Calculated properties

We ran LDA on TaW3S4Se4 (space group P3m1) and found that its density of states within about 0.4 eV of the Fermi energy is 0.192 states/eV per atom.

We ran LDA on IrCu (space group Cmmm, #65) and found that its density of states within about 0.2 eV of the Fermi energy is 1.075 states/eV per atom and its mean magnitude of the group velocity on the Fermi surface is 3.841 10⁵ m/s.

We ran GGA-PBE on AlVO4 (space group P-42_1m, #113) and found that its hole eff. mass (directional harmonic avg.) is 2.544 m₀.

When Li2TaNbSe6 (space group R3, #146) is calculated with GGA-PBE, the atomic volume is 22 Å³/atom.

When ScInAlN3 (space group I4mm, #107) (+2% uniaxial strain along [110], other dimensions held) is calculated with GGA-PBEsol, the ⟨dNN⟩ is 2.076 angstrom, the distance from nitrogen to the closest atom in its first coordination shell is 2.032 angstrom and the distance from nitrogen to the furthest atom in its first coordination sphere is 2.432 angstrom.

When Co3Fe (space group Pm-3m, #221) (on the lattice of Pt3Fe) is calculated with GGA-PBEsol, the lowest zone-centre optic mode frequency (negative when imaginary) is 76.90 cm-1.

We ran GGA-PBEsol on vacancy-ordered double perovskite Cs2SnCl6 (space group Fm-3m) and found that its Hill-averaged Poisson ratio is 0.266, its longitudinal wave speed cL in a polycrystal is 2.321 km s⁻¹, its aggregate shear-wave velocity VS is 1.311 km s⁻¹ and its ΘD (elastic) is 138.5 K.

When NaLiMn2S4 (space group Pmm2, #25) (-0.5% biaxial strain in the (001) plane) is calculated with GGA-PBE (remark: not the ground state; doubtful), the DOS spin polarization near EF is 56.67 %.

When BaAg2Se2 (space group P-3m1, #164) is calculated with GGA-PBEsol, the theoretical VBM–CBM gap is 0.4 eV.

We ran r²SCAN+D4 on GaAl5PAs5 (space group Cm, #8) (on the lattice of InAl5PAs5) and found that its hole eff. mass (directional harmonic avg.) is 0.247 m₀.

We ran GGA-PBE on YSc2InN4 (space group R3m) (+1.5% biaxial strain in the (0001) plane) and found that its ΔE vs. the undeformed cell is 7.023 meV per atom and its ⟨σ∥⟩ (tension positive) is 5.804 GPa.

We ran PBE+U on TlCr3F10 (space group Fm-3m) and found that its magnetization M is 0.6 μ_B/atom.

We ran PET-OMat-S (machine-learned potential) on Ga6P5As (space group P3m1) and found that its E_f is -0.4 eV per atom.

When NaInCl4 (space group R-3m, #166) (at 3 GPa) is calculated with LDA, the theoretical VBM–CBM gap is 1.8 eV.

We ran revPBE on a free-standing 2D crystal of Nb2Mo2S5Se3 and found that its workfunction is 5.7 eV.

We ran MACE-MPA-0 (machine-learned potential) on TaNbW2S4Se4 (space group P-6m2, #187) (remark: doubtful: it includes the strain energy of another functional's geometry) and found that its E_f is -0.8 eV per atom.